First-principles data

When vanadium (V, which isn't a vacancy) on Al's site in wurtzite AlN (P63mc) (charge 0, spin 1, about C3v symmetry, nucleus: Al with 4 N at 1.88 to 1.90 Å, 3.12 Å from the atom with the most spin, mean of 3 alike) is calculated with PBEsol on HSE06 geometries (remark: the isotropic part lacks core polarization), the isotropic ²⁷Al hyperfine coupling a is 4.84 MHz and the axial ²⁷Al hyperfine coupling b (A∥ = a + 2b) is 0.54 MHz.
When C on O's site next to Zn on Al's site in alpha-Al2O3 (R-3c) (charge -1, spin 1, about C1 symmetry, nucleus: Al with 5 O at 1.87 to 2.01 Å and 1 C at 1.91 Å, 1.91 Å from the atom with the most spin) is calculated with DD-PBE0 on HSE06 geometries (remark: the isotropic part lacks core polarization), the isotropic ²⁷Al hyperfine coupling a is -26.0 MHz and the axial ²⁷Al hyperfine coupling b (A∥ = a + 2b) is 1.31 MHz.